First-principles data

compound, theory, remark, thermochemical threshold energy at 0 K [eV]
gas-phase dissociative electron attachment e⁻ + SnMe2(NH2)2 → SnMe(NH2)2 + CH3⁻, CCSD(T)//ωB97X-D3(BJ), not checked against measurements, 2.83